First-principles data

Compound & Space group & System & Method & Remark & Result \\
\hline
the gas-phase protolysis PtF5I + HI → PtF4I2 + HF & - & - & PBE0-D3(BJ)//ωB97X-D3(BJ) & the same calculation in ωB97M-V missed its lab check on activation energies; a lower saddle may exist; one step's saddle wasn't found in DFT; strong spin-orbit coupling is left out & relative enthalpy of the triplet transition state for step 2 of 2 at 298 K (separated reactants = 0) -139.1 kJ/mol \\
dissociation of adsorbed (CH3)3CNH2 into adsorbed (CH3)3CNH and H on C6H6-precovered Mo(110) (1.7 C6H6 per nm²) & - & cell cross-section 1.75 nm^2 & harmonic transition-state theory on rev-vdW-DF2 & this method missed its lab check on clean surfaces' barriers; any barrier to entering the layer is left out; may be too fast, as any rise to the separated fragments isn't counted & log10(reaction probability per collision from the gas) at 300 °C, site blocking by the layer ignored -0.1 \\
Ge3N4 & P6_3/m, No. 176 & β-Si3N4-type phase, tensile loading in the [2-1-10] direction, all other stresses zero & r2SCAN & - & ε_trans along [0001] at ε_axial = +15% -1.1 %; ε_trans along [0001] at ε_axial = +17.5% -1.2 %; ε_trans along [0001] at ε_axial = +18.8% -1.2 %; ε_trans along [0001] at ε_axial = +19.4% -1.1 % \\
amorphous oxide with a metal composition of In:Ga:Zn = 1:3:6 & - & O atom (bonded to 4 Zn at 1.94 to 2.05 Å), quenched sample no. 7, free of defects & HSE06 on r²SCAN geometries & such values missed their lab check; a learned potential made the glass & ¹⁷O quadrupolar coupling constant C_Q -1.81 MHz \\
H:Si(100)-2×1 with both atoms of every dimer singly terminated & - & reaction Si-H* + Al(acac)3 → Si-Al(acac)2* + Hacac (ligand exchange on a hydrogen-ended surface), slab area 1.18 nm² per cell & r²SCAN+rVV10 & not checked against measurements; includes a rearrangement after desorption & ΔE for desorption of the volatile product -0.19 eV \\
monoclinic ZrO2 & P2_1/c, No. 14 & fluorine substitutional on oxygen adjacent to a carbon substitutional on oxygen, charge 0, spin 1/2, on the O site with 4 Zr at a mean 2.21 Å and the O site with 3 Zr at a mean 2.09 Å, about C1 symmetry, nucleus: Zr with 5 O at 2.03 to 2.30 Å, 1 C at 2.20 Å and 1 F at 2.35 Å, 2.2 Å from the atom with the most spin & DD-PBE0 on HSE06 geometries & this charge is never the stable one & local spin population from Voronoi analysis 0.034 electrons \\
Zr(NEtMe)4 adsorbed on hydroxylated bixbyite Y2O3(111), with 3.1 bridging OH per nm² & - & 0.52 intact molecules per nm² & r²SCAN+rVV10 & - & length of the shortest adsorbate-to-surface N-Y bond 2.64 Å; length of the shortest adsorbate-to-surface Zr-O bond 2.18 Å; largest Zr-N bond length change, adsorbed minus free molecule 0.104 Å; largest C-N bond length change, adsorbed minus free molecule 0.023 Å; largest Δd(C-C) on adsorption 0.012 Å \\
La-doped antipolar orthorhombic Pbca ZrO2 with 6.25% La on the cation sites and 1.56% charge-compensating O vacancies on the O sites & - & epitaxially strained to the (001) plane of the polar phase at -2% biaxial strain, in its own lowest-energy orientation, single Zr30La2O63 SQS & HSE06 on r²SCAN+rVV10 geometries & not checked against measurements & calculated band gap Eg (counting any defect levels) 5.04 eV \\
ZrN & Fm-3m, No. 225 & germanium substitutional on nitrogen & RPBE on r²SCAN geometries & not checked against measurements & E_sol(Ge) vs. bulk Ge and N2 5.34 eV \\
β-Si3N4 & P63/m & Al on Si's site next to Mg on Si's site, charge 0, spin 1/2, about C1 symmetry, nucleus: N with 3 Si at 1.72 to 1.73 Å, 2.74 Å from the atom with the most spin & HSE06 & - & ¹⁴N isotropic hyperfine coupling constant 1.40 MHz; ¹⁴N anisotropic hyperfine constant b (A∥ = a + 2b) 2.25 MHz; ¹⁴N nuclear quadrupole coupling constant -2.16 MHz; quadrupole asymmetry parameter 0.10; local spin population from Voronoi analysis 0.037 electrons; Ns↑ − Ns↓ in the atom's PAW sphere 0.001 electrons \\
NiSi & Pnma, No. 62 & defect pair of platinum and off-center oxygen, each replacing one nickel atom,, MnP type, 96-site supercell, r = 2.98 Å (lattice-site distance 3.85 Å), 2 common host neighbours, O has 3 Si nearest neighbours & PBEsol on rescaled r²SCAN geometries & not checked against measurements; may include binding to the vacancy beside O; the interaction reaches far, so further shells and periodic images may matter & binding energy (positive for attraction) 0.032 eV \\
the reaction CH3OH* → CH2OH* + H* on Ru(0001) precovered with 2.0 CH2CHCHCH2 per nm² & - & 1.02 nm² cell & optB88-vdW//rev-vdW-DF2 & the same calculation in rev-vdW-DF2 missed its lab check on clean surfaces' barriers & activation energy from the adsorbed reactant 0.77 eV; reverse activation barrier from the separately adsorbed products 0.89 eV \\
3C-SiC & F-43m, No. 216 & zinc substitutional on silicon, 3C polytype, charge 0, spin 1, about C3v symmetry, nucleus: Zn with 4 C at 1.96 to 2.09 Å, part of the defect, 2.08 Å from the atom with the most spin & DD-PBE0 on HSE06 geometries & the isotropic part lacks core polarization & ⁶⁷Zn Fermi contact parameter a -36.8 MHz; ⁶⁷Zn anisotropic hyperfine constant b (A∥ = a + 2b) -5.83 MHz \\
Cd substituting for Ti at the (11-21)[1-100] symmetric tilt grain boundary in hcp Ti & - & one Cd atom per 0.25 nm² of boundary, pulled along its normal at 0 K with the lateral lattice held, 36-site bicrystal 5.1 Å across at its narrowest with boundaries 13 Å apart, strain counted from the clean bicrystal's length, tension positive & PBEsol & a lower structure of the boundary may exist; the cell's two boundaries interact; the boundary hardly binds this guest, so it's unlikely to reach this coverage & tensile stress at 0% strain -0.5 GPa; tensile stress at 3% strain 4.3 GPa; tensile stress at 6% strain 7.9 GPa; tensile stress at 9% strain 10.7 GPa; tensile stress at 12% strain 12.6 GPa; tensile stress at 15% strain 14.2 GPa \\
Se-doped InGaZnO4 (R3m, 1.56% of O sites, 7.7×10²⁰ cm⁻³) & - & Ga and Zn in separate layers, periodic neutral dopants, site beside 1 Ga and 3 Zn, undoped r2SCAN lattice, site symmetry 3m, no SOC & r2SCAN & not checked against measurements; another form is close in energy, and other methods may prefer it; the valence band edge is ill-defined & shift of the lowest VBM sublevel (doped − undoped) -0.137 eV; spectral weight of the lowest VBM-derived level 63 %; shift caused by doping in the second lowest of the levels split from the top of the valence band 0.439 eV; Bloch spectral weight of the second level of the split VBM in order of increasing energy 26 % \\
a-Ga-Zn-O (cation ratio Ga:Zn = 5:1) & - & O atom (bonded to 2 Ga and 1 Zn; 3.94 Å from the defect) at interstitial H (charge +1; as a hydroxyl; nearest metals Ga at 2.4 Å, Ga at 2.4 Å, Ga at 2.6 Å, Zn at 2.7 Å and Zn at 3.1 Å) & r2SCAN & not checked against measurements; a learned potential made the glass; without the cell's charged background, about 0.2 eV higher per unit of positive charge; with the core hole its sign may differ & initial-state contribution to the O 1s binding energy shift from the average over O atoms in the defect-free film -0.45 eV; O 1s BE shift (initial state only, same atom, defective minus pristine) -0.08 eV \\
clean (010)-oriented β-Ga2O3 surface & - & etch step *Ga + *OH + HCl(g) → *Ga-Cl + H2O(g) (HCl turning OH into H2O; once the site has reacted with 1 HCl), supercell cross-section 1.37 nm² & r²SCAN+rVV10 & the surface is metastable, as it has a lower form & ΔE_ZPE, adsorbed reactant to TS -0.02 eV; vibrational zero-point correction to the saddle-point energy relative to the infinitely separated reactants 0.02 eV; ZPE correction to the reactant adsorption energy 0.03 eV; zero-point vibrational energy (ZPVE) correction to the reaction energy, with reactants and products at infinite separation 0.04 eV \\
short-circuited W(111)/wurtzite Al0.86B0.14N(0001)/W(111) capacitor & - & 8 cation monolayers, alloy ordered with zigzag chains of the minor cation, misfit taken up by straining the bcc W, atomically abrupt interfaces, no domain walls & r²SCAN+rVV10 & not checked against measurements & fraction of the bulk out-of-plane polarization retained at the center of the film 99 % \\
monoclinic HfO2 & P2_1/c, No. 14 & tungsten substitutional on hafnium adjacent to a barium substitutional on hafnium, in the q = 0 charge state & r2SCAN & such values missed their lab check & ΔEB(O 1s) w.r.t. perfect bulk (initial-state approx., 1 atom, 4.2 Å from defect center) -0.54 eV \\
RuAl(110) with 1.0 Br per nm² on its terrace & - & etch step *RuBr + *Br → RuBr2(g) (the Ru is an adatom, and takes Br from the terrace), 1.00 nm² cell & RPBE//r²SCAN+rVV10 & not checked against measurements; its electronic state is in doubt; r2SCAN+rVV10's magnetism here may be an artefact & ΔE to the adsorbed final state, prior to desorption 0.30 eV \\
amorphous In-Ga oxide (In:Ga = 3:1) & - & In atom (neighbours O at 2.01, 2.12, 2.16 and 2.23 Å; H at 1.84 Å; nearest metal In at 3.29 Å; 1.84 Å from the defect) at an O vacancy holding two H (charge 0; as two H on metals; the missing O was bonded to 4 In; nearest metals In at 2.2 Å, In at 2.2 Å, In at 2.2 Å, In at 2.4 Å and In at 3.7 Å) & r²SCAN ΔSCF & not checked against measurements; a learned potential made the glass & In 3d binding energy relative to the average for indium in the defect-free film 0.09 eV \\
fluorite PtAl2(110) with 16.2 O atoms per nm², deposited at random and annealed & - & arithmetic mean, n = 2 samples, simulation cell 148 Å² in area & PBEsol + Boltzmann transport & the same calculation in r2SCAN missed its lab check on pure metals & 1 - p (0 for a specular surface) 0.858; Δρ·d per surface, thick-film limit, averaged over current directions 12.44 μΩ cm nm; resistivity increase due to surface scattering times film thickness, per surface, for thick films carrying current along [1-10] 11.91 μΩ cm nm; resistivity increase due to surface scattering times film thickness, per surface, for thick films carrying current along [001] 12.97 μΩ cm nm \\
near-interfacial V_O defect with one N atom added, a-HfO2 on a-InGa3Zn2O8 & - & distance from interface 1 into the amorphous InGa3Zn2O8: 0.7 Å & r2SCAN & one site in one model; a nearby site is lower; a lower state of another sort isn't counted; a lower structure may be missing; includes a wider rearrangement of the stack; an unsure charge correction; not checked against measurements & binding energy Eb referenced to an isolated N atom, positive for a bound state, for the Fermi level at the valence band maximum of amorphous InGa3Zn2O8 6.56 eV; E_bind of N (isolated-atom reference, positive = stable against loss of the atom), EF at mid-gap of amorphous InGa3Zn2O8 3.99 eV \\
gas-phase dissociative electron attachment e⁻ + Co(CO)(NO)(NMe3) → Co(CO)(NO)⁻ + NMe3 & - & - & B2GP-PLYP-D3(BJ)//ωB97X-D3(BJ) & not checked against measurements & 0 K thermochemical limit for the reaction -0.50 eV \\